Calculated properties

Q: What does PBEsol give for Bi3AsSe3O4 (Amm2) (remark: doubtful: the cell and its end members may not have kept one structure)?
A: The E_mix (ref. Bi4Se3O4 and As4Se3O4, both Amm2) is -12.49 meV atom⁻¹.